Calculated properties

| compound | functional | remark | log10 of the forward rate constant in s⁻¹ at 200 °C | log10 of the forward rate constant in s⁻¹ at 300 °C | log10 of the forward rate constant in s⁻¹ at 400 °C |
|---|---|---|---|---|---|
| NH₂N(ads) → NH₂(ads) + N(ads) on the Mo(111) surface | harmonic transition-state theory on r2SCAN+rVV10//rev-vdW-DF2 | the same calculation in rev-vdW-DF2 missed its lab check on barriers | 10.1 | 10.7 | 11.1 |